| compound | space group | functional | remark | result |
|---|---|---|---|---|
| ErBiO3 | R3c | HSE06 | 4f levels left out | calculated direct band gap 4.49 eV |
| Sc3Al5O12 | Ia-3d, cubic | r²SCAN0 | - | calculated direct band gap 7.05 eV; ρ_calc 3.92 g/cc; energy relative to the most stable decomposition products 28 meV per atom |